bare TiN(100) surface, bis(ethylbenzene)molybdenum adsorbed on a full inhibitor layer of 3-hexyne (bound by hexyne → C6H9* + ½ H2; 2.8 per nm²), 1.78 nm² cell
functional: r2SCAN+rVV10
remark: its electronic state is in doubt
smallest separation between an H atom of the molecule and an C atom of an inhibitor: 2.62 Å
Mo height of the precursor above the pristine layer's top heavy atom: 2.4 Å
Bader charge of the adsorbate: 0.09 e